Calculated properties

## hafnium oxide (HfO2) [#29], C incorporated on the O sublattice adjacent to N incorporated on the O sublattice, charge 0, spin 1/2, on the O site with 4 Hf at a mean 2.18 Å and the O site with 4 Hf at a mean 2.18 Å, about C1 symmetry, nucleus: Hf with 6 O at 2.03 to 2.38 Å and 1 C at 2.57 Å, 2.57 Å from the atom with the most spin
DD-PBE0 on HSE06 geometries results
remark: the electron may be partly the host's own
net spin within the atom's Voronoi cell: 0.048 electrons

## hexagonal gallium nitride, Pt incorporated on the Ga sublattice, charge +1, spin 1, about Cs symmetry, nucleus: Pt with 4 N at 1.99 to 2.11 Å, part of the defect and with the most spin
r2SCAN on HSE06 geometries results
remark: the ground state is unsure
net spin within the atom's Voronoi cell: 0.888 electrons

## 4H-silicon carbide, As incorporated on the Si sublattice adjacent to vanadium incorporated on the Si sublattice, 4H polytype, charge 0, spin 1, on the hexagonal site of Si and the quasi-cubic site of Si, about Cs symmetry, nucleus: Si with 4 C at 1.85 to 1.91 Å, 3.01 Å from the atom with the most spin
HSE06 hybrid DFT results
net spin within the atom's Voronoi cell: 0.008 electrons
N_s↑ − N_s↓ in the atom's PAW sphere: 0.004 electrons
atomic p spin population ρ_p (PAW sphere): 0.004 electrons

## ordered Hf0.5Zr0.5O2 [#7], Co incorporated on the Hf sublattice, polar orthorhombic phase, Hf and Zr in alternate (001) planes, charge -3, spin 1, about C1 symmetry, nucleus: Hf with 8 O at 2.03 to 2.88 Å, 4.7 Å from the atom with the most spin
r2SCAN on HSE06 geometries results
net spin within the atom's Voronoi cell: 0.000 electrons

## diamond cubic silicon, substitutional Au dopant adjacent to a substitutional In dopant, charge -1, spin 1/2, about Cs symmetry, nucleus: Si with 3 Si at 2.33 to 2.36 Å and 1 In at 2.54 Å, 4.57 Å from the atom with the most spin, mean of 2 alike
PBEsol on HSE06 geometries results
net spin within the atom's Voronoi cell: 0.031 electrons

## HfSiO4 [I41/amd], F on O's site next to Y on Hf's site, charge -1, spin 1/2, about Cs symmetry, nucleus: Si with 4 O at 1.64 to 1.68 Å, 2.89 Å from the atom with the most spin
r2SCAN on HSE06 geometries results
remark: this charge is never the stable one
net spin within the atom's Voronoi cell: 0.113 electrons

## zinc-blende gallium phosphide [#216], Si incorporated on the Ga sublattice adjacent to Te incorporated on the P sublattice, charge +1, spin 1/2, about C3v symmetry, nucleus: P with 1 Si at 2.24 Å and 3 Ga at 2.37 to 2.39 Å, 2.24 Å from the atom with the most spin, mean of 3 alike
DD-PBE0 on HSE06 geometries results
remark: this charge is never the stable one
net spin within the atom's Voronoi cell: 0.046 electrons

## cubic Y2O3 [Ia-3], Hf on Y's site, charge 0, spin 1/2, on the Y site with 6 O at a mean 2.28 Å, about C1 symmetry, nucleus: Y with 6 O at 2.23 to 2.43 Å, with the most spin
PBEsol on HSE06 geometries results
net spin within the atom's Voronoi cell: 0.148 electrons

## theta-alumina [#12], Hf incorporated on the Al sublattice adjacent to Si incorporated on the Al sublattice, charge +1, spin 1/2, on the Al site with 4 O at a mean 1.77 Å and the Al site with 6 O at a mean 1.93 Å, about Cs symmetry, nucleus: Hf with 6 O at 2.03 to 2.25 Å, part of the defect and with the most spin
PBEsol on HSE06 geometries results
remark: this charge is never the stable one
net spin within the atom's Voronoi cell: 0.363 electrons

## C [Fd-3m], Os on C's site, charge -1, spin 1/2, about C3v symmetry, nucleus: C with 3 C at 1.50 Å and 1 Os at 1.82 Å, 1.82 Å from the atom with the most spin
r2SCAN on HSE06 geometries results
net spin within the atom's Voronoi cell: 0.173 electrons

## α-quartz SiO2 [P3221], Tc on Si's site, charge -1, spin 2, about C2 symmetry, nucleus: Tc with 4 O at 1.93 to 1.97 Å, part of the defect and with the most spin
HSE06 hybrid DFT results
net spin within the atom's Voronoi cell: 3.272 electrons
N_s↑ − N_s↓ in the atom's PAW sphere: 0.028 electrons
atomic p spin population ρ_p (PAW sphere): 0.023 electrons
d-projected spin magnetization within the atom's PAW sphere: 2.888 electrons
f-projected spin magnetization within the atom's PAW sphere: 0.002 electrons

## baddeleyite (zirconia), Hf incorporated on the Zr sublattice adjacent to a native O interstitial, charge +1, spin 1/2, about C1 symmetry, nucleus: Zr with 8 O at 2.10 to 2.30 Å, 2.19 Å from the atom with the most spin
PBEsol on HSE06 geometries results
remark: this charge is never the stable one
net spin within the atom's Voronoi cell: -0.010 electrons